GeMe4 adsorbed on bare Cu(111), 1.14 intact molecules per nm² by rev-vdW-DF2 (remark: the same calculation in r2SCAN+rVV10 missed its lab check) → E_ads (negative for stable adsorption) -0.37 eV
NF3 adsorbed on α-cristobalite SiO2(101) with 2.4 OSiMe3 and 2.4 OH per nm², coverage 0.61 per nm², intact by RPBE-D3//r²SCAN+rVV10 (remark: not checked against measurements; one of several forms of this termination; at best metastable, as a reacted form is lower in r2SCAN+rVV10) → E_ads (negative for stable adsorption) -0.07 eV
SF6 adsorbed on hydroxylated monoclinic ZrO2(-111) with 4.5 × 10¹⁴ bridging OH per cm², 0.75 intact molecules per nm² by rev-vdW-DF2//r²SCAN+rVV10 (remark: not checked against measurements) → E_ads (negative for stable adsorption) -0.28 eV
Ta(NtBu)(NEt2)3 adsorbed on 4H-SiC(0001), with one OH on each top Si atom, 0.56 intact molecules per nm² by r²SCAN+rVV10 (remark: not checked against measurements; an idealized termination) → E_ads (negative for stable adsorption) -0.99 eV
CH3NH2/t-MoSi2(112) (Si-terminated) by rev-vdW-DF2 (remark: this method missed its lab check) → adsorption energy (negative values indicate binding) -1.25 eV, formation energy relative to CH4(g), NH3(g) and H2(g) -0.21 eV
TiI4 on am-HfO2 with a surface OH concentration of 6.7×10¹⁴ cm⁻², 0.84 intact molecules per nm² by HSE06-D3//r²SCAN+rVV10 (remark: not checked against measurements; one small patch, and a learned potential made the glass) → E_ads (negative for stable adsorption) -2.72 eV
AsH3 on clean W(110), 0.88 intact molecules per nm² by vdW-DF2 (remark: the same calculation in r2SCAN+rVV10 missed its lab check; at best metastable, as a reacted form is lower in r2SCAN+rVV10) → E_ads (negative for stable adsorption) -0.65 eV
AlH2Cl adsorbed on the Al-terminated Al3Ta(110) surface by RPBE//rev-vdW-DF2 (remark: the same calculation in rev-vdW-DF2 missed its lab check) → adsorption energy (negative values indicate binding) -1.64 eV, formation energy w.r.t. Al(s) + HCl(g) + H2(g) -1.84 eV
GaMe3 adsorbed on β-Si3N4(0001) with 6.0 F and 6.0 NH per nm², 0.67 intact molecules per nm² by r²SCAN+rVV10 (remark: not checked against measurements) → E_ads (negative for stable adsorption) -0.56 eV
HCOOH on the TiN(111) surface passivated by 1 ML of oxygen in the next nitrogen lattice sites, a third of it O-H groups and the rest bare O, 1.08 intact molecules per nm² by rev-vdW-DF2 (remark: not checked against measurements; an idealized termination) → E_ads (negative for stable adsorption) -0.88 eV
benzotriazole adsorbed on bare Mo(110), coverage 0.89 per nm², intact by vdW-DF2 (remark: the same calculation in r2SCAN+rVV10 missed its lab check) → E_ads (negative for stable adsorption) -1.61 eV
AlH3 adsorbed on Al/Sc-terminated Al3Sc(111) by r²SCAN+rVV10//rev-vdW-DF2 (remark: the same calculation in rev-vdW-DF2 missed its lab check; some starts fell apart, so it may be short-lived) → adsorption energy (negative values indicate binding) -2.12 eV, energy of formation from Al(s) and H2(g) -0.57 eV
dicobalt hexacarbonyl tert-butylacetylene adsorbed on hydroxylated α-Al2O3(0001), with 15.3 bridging OH per nm², coverage 0.73 per nm², intact by r²SCAN+rVV10 (remark: not checked against measurements) → E_ads (negative for stable adsorption) -1.05 eV
BH3 adsorbed on bare Co(0001), coverage 1.19 per nm², intact by r²SCAN+rVV10 (remark: this method missed its lab check; counts from the monomer, though the vapour can be largely dimers) → E_ads (negative for stable adsorption) -2.41 eV
Ru(Me-amd)2(CO)2 adsorbed on Al-terminated RuAl(100), Me-amd: N,N'-dimethylacetamidinate by RPBE//rev-vdW-DF2 (remark: the same calculation in rev-vdW-DF2 missed its lab check) → adsorption energy (negative values indicate binding) -0.07 eV, formation energy w.r.t. Ru(s) + CH4(g) + NH3(g) + H2O(g) + H2(g) 15.18 eV
AlH3 adsorbed on Al-terminated θ-CuAl2(001) by r²SCAN+rVV10//rev-vdW-DF2 (remark: the same calculation in rev-vdW-DF2 missed its lab check) → adsorption energy (negative values indicate binding) -2.23 eV, energy of formation from Al(s) and H2(g) -0.68 eV
SiMe3(NMe2) adsorbed on hydroxylated anatase TiO2(001), with 4.7 terminal OH per nm², 0.78 intact molecules per nm² by rev-vdW-DF2//r²SCAN+rVV10 (remark: not checked against measurements; the real surface's reconstruction is left out; at best metastable, as a reacted form is lower in r2SCAN+rVV10) → E_ads (negative for stable adsorption) -0.73 eV
EtSH adsorbed on Ru(0001), with a full layer of H in fcc hollows, coverage 0.99 per nm², intact by r²SCAN+rVV10 (remark: not checked against measurements) → E_ads (negative for stable adsorption) -0.45 eV
NO/t-WSi2(112) (Si-terminated) by r²SCAN+rVV10//rev-vdW-DF2 (remark: the same calculation in rev-vdW-DF2 missed its lab check; the surface itself rearranges) → adsorption energy (negative values indicate binding) -2.72 eV, formation energy relative to NH3(g), H2O(g) and H2(g) 1.74 eV
AlCl3 on Ge(111) terminated by one H atom per surface Ge atom, 0.80 intact molecules per nm² by r²SCAN+rVV10 (remark: not checked against measurements; counts from the monomer, though the vapour can be largely dimers) → E_ads (negative for stable adsorption) -0.72 eV
ClF3 on the 2×1 Si(100) surface, each dimer half OH- and half H-terminated, with the OH ends all on one side of the row, 0.85 intact molecules per nm² by r²SCAN+rVV10 (remark: not checked against measurements; at best metastable, as a reacted form is lower in r2SCAN+rVV10) → E_ads (negative for stable adsorption) -0.73 eV
adsorbed HfCl4 on hydroxylated bixbyite-type Y2O3(111), 3.1 bridging OH/nm², 0.52 intact molecules per nm² by r²SCAN+rVV10 (remark: not checked against measurements; at best metastable, as a reacted form is lower in r2SCAN+rVV10; a bond of the surface opens) → E_ads (negative for stable adsorption) -3.64 eV
trisilylamine adsorbed on Si0.5Ge0.5(100), with OH on each dimer's Si and H on its Ge, on alternate sides of the row, 0.82 intact molecules per nm² by r²SCAN+rVV10 (remark: not checked against measurements; one random arrangement of the alloy) → E_ads (negative for stable adsorption) -0.62 eV
O2 adsorption on clean P4_2/mnm SnO2(110), 0.78 intact molecules per nm² by RPBE-D3//r²SCAN+rVV10 (remark: not checked against measurements; depends on the slab's thickness) → E_ads (negative for stable adsorption) -0.13 eV
SiH3Cl on Ni-terminated δ-Ni2Si(100), indexed with b < a < c by r²SCAN+rVV10//rev-vdW-DF2 (remark: the same calculation in rev-vdW-DF2 missed its lab check) → adsorption energy (negative values indicate binding) -2.12 eV, formation energy relative to SiH4(g), HCl(g) and H2(g) -2.91 eV
HfBr4 adsorbed at the bare (001) face of monoclinic WO3, 0.92 intact molecules per nm² by r²SCAN+rVV10 (remark: not checked against measurements) → E_ads (negative for stable adsorption) -1.67 eV
AlMe2Cl adsorbed on bare cubic TaN(100), distorted, 0.65 intact molecules per nm² by vdW-DF2 (remark: the same calculation in r2SCAN+rVV10 missed its lab check; the thin slab distorts; counts from the monomer, though the vapour can be largely dimers; the surface is metastable, as it has a lower form) → E_ads (negative for stable adsorption) -1.99 eV
N2H4 adsorbed on the hydroxylated (10-10) surface of wurtzite ZnO carrying 3.0 terminal OH, 3.0 bridging OH and 3.0 H2O per nm², 0.75 intact molecules per nm² by ωB97M-V//r²SCAN+rVV10 (remark: not checked against measurements) → E_ads (negative for stable adsorption) -0.67 eV
SiH3N(CH3)2 adsorbed on the Si-terminated CoSi2(111) surface by rev-vdW-DF2 (remark: this method missed its lab check) → adsorption energy (negative values indicate binding) -1.00 eV, ΔE_f [CH4(g)/NH3(g)/SiH4(g)/H2(g) reference] 0.62 eV
iPrOH adsorbed on bare MgO(100), 0.71 intact molecules per nm² by r²SCAN+rVV10 → E_ads (negative for stable adsorption) -0.82 eV
CH3CN–NiSi(010) adsorption system (nickel/silicon surface termination, Miller indices in the b < a < c setting) by r²SCAN+rVV10//rev-vdW-DF2 (remark: the same calculation in rev-vdW-DF2 missed its lab check) → adsorption energy (negative values indicate binding) -2.02 eV, formation energy relative to CH4(g), NH3(g) and H2(g) 1.82 eV
AlHI2 on Al/Ir-terminated IrAl(110) by optB88-vdW//rev-vdW-DF2 (remark: the same calculation in rev-vdW-DF2 missed its lab check; a bond is so stretched that an adsorbate may be little more than its pieces; some starts fell apart, so it may be short-lived) → adsorption energy (negative values indicate binding) -3.21 eV, formation energy w.r.t. Al(s) + HI(g) + H2(g) -4.85 eV